Computed values

* anatase TiO2 with 1 Dy for Ti and 1 F for O in 16 formula units, lowest arrangement found, stress-free, space group Pm, the ideal anatase cell's axes a ≤ b: PBEsol on r2SCAN+rVV10 geometries (remark: not checked against measurements; functionals give different space groups) mean Z*_aa(O) -3.06 e, average Born effective charge of O along the b axis -3.22 e, mean Born effective charge Z*_cc of O -2.81 e, mean Z*_aa(F) -3.50 e, average Born effective charge of F along the b axis -0.87 e, mean Born effective charge Z*_cc of F -0.94 e